Computed values

MS1 predicts that a (11-20)-oriented film of SrPtAs (slab thickness of about 11 Å, indexed in the ordered cell, Sr atoms nearest the surface replaced with Na) has a density of states within about 0.2 eV of the Fermi level of 0.535 states/eV per atom. r2SCAN meta-GGA predicts that the Sn3Si6C(010) surface (Imm2) (d_slab = 5.9 Å) has a density of states within about 0.2 eV of the Fermi level of 0.279 states/eV per atom. HSE06 hybrid DFT gives the (110) surface of YPtPdIn (F-43m) (9.5 Å film) a density of states within about 0.2 eV of the Fermi level of 0.416 states/eV per atom. r2SCAN meta-GGA gives the Ca4PtAu(101) surface (P4/mmm) (d_slab = 8.1 Å) a density of states within about 0.2 eV of the Fermi level of 0.438 states/eV per atom. r2SCAN+SOC gives the Y3AuZn2(11-20) surface (P-3m1) (d_slab = 7.5 Å) a density of states within about 0.2 eV of the Fermi level of 0.943 states/eV per atom. DFT (PBEsol) gives TiNb4 (C2/m) a density of states within about 0.2 eV of the Fermi level of 1.496 states/eV per atom. DFT (PBEsol) gives the ErTiSi(001) surface (P4/nmm) (d_slab = 7.5 Å) a density of states within about 0.2 eV of the Fermi level of 3.015 states/eV per atom, a spin polarisation near the Fermi level of -69.02 % and a largest spin moment on one atom of 2.484 μB. HSE06 hybrid DFT gives the (100) surface of Pt5NiGeSi2 (I-4m2) (5.8 Å film) (remark: doubtful: the cell's symmetry or starting geometry may have kept it from a lower structure) a density of states within about 0.2 eV of the Fermi level of 0.281 states/eV per atom.